Simulation summary

At the r2SCAN+rVV10 level, h-BN-like AlN with 25% Gd substitution on the cation sublattice, layers constrained to be planar (zero stress, one Al36Gd12N48 special quasirandom structure (SQS)) shows a cell volume per cation of 23.56 Å³ and a ratio of the c to the a lattice parameter of 1.313.
According to DFT-r2SCAN, B migration by the interstitial mechanism in TaN (P-6m2) (at rest B takes a site of N and pushes that atom out) (remark: not checked against measurements; the path seems to pass a lower site, so the real barrier is higher; reaching this path from the most stable site may cost more) has a migration energy for three-dimensional diffusion excluding zero-point energy of 2.76 eV and a 3D migration energy barrier E_m with zero-point correction of 2.75 eV.